Computed values

NbMo2Si6 [C222] | DFT-r2SCAN | energy of formation: -0.46 eV per atom
LaPtSn2 [Immm] | DFT-r2SCAN | colour CIELAB (L*): 76 | colour CIELAB (a*): -1 | colour CIELAB (b*): 2 | colour CIELAB (C*): 2